{"formula": "GaAs (gallium monoarsenide)", "case": "boron–lithium complex (B_{Ga}–Li_{i})", "xc": "hybrid DFT (HSE06)", "remark": "shallow levels aren't counted", "stable charge state for all Fermi levels in the gap [e]": 1}
{"formula": "diamond-cubic Ge", "sg": "Fd-3m", "case": "As on Ge's site next to B on Ge's site", "xc": "hybrid DFT (HSE06)", "remark": "shallow levels aren't counted", "stable charge state for all Fermi levels in the gap [e]": 0}
{"formula": "GaN (gallium mononitride)", "case": "aluminum–tin complex (Al_{Ga}–Sn_{Ga})", "xc": "hybrid DFT (HSE06)", "remark": "shallow levels aren't counted", "stable charge state for all Fermi levels in the gap [e]": 1}
{"formula": "Si (elemental silicon)", "case": "arsenic–tin complex (As_{Si}–Sn_{Si})", "xc": "hybrid DFT (HSE06)", "remark": "shallow levels aren't counted", "stable charge state for all Fermi levels in the gap [e]": 1}
{"formula": "β-Ga2O3", "sg": "C2/m", "case": "Al on Ga's site next to Al on Ga's site", "xc": "hybrid DFT (HSE06)", "remark": "shallow levels aren't counted", "stable charge state for all Fermi levels in the gap [e]": 0}
{"formula": "2H-WSe2", "sg": "P63/mmc", "case": "P on Se's site next to Re on W's site", "xc": "hybrid DFT (HSE06)", "remark": "shallow levels aren't counted", "stable charge state for all Fermi levels in the gap [e]": 0}